Simulation summary

Task: estimate the r2SCAN+rVV10 result for a-Sn0.64Zr0.3Zn0.06O1.94 (remark: a learned potential made the glass; this method failed its lab check; its conductivities tend to be low).
Answer: Allen–Feldman κ at 100 K 0.435 W/(m·K), Allen–Feldman κ at 150 K 0.599 W/(m·K), Allen–Feldman κ at 200 K 0.717 W/(m·K), Allen–Feldman κ at 250 K 0.800 W/(m·K), Allen–Feldman κ at 400 K 0.933 W/(m·K) and Allen–Feldman κ at 500 K 0.973 W/(m·K)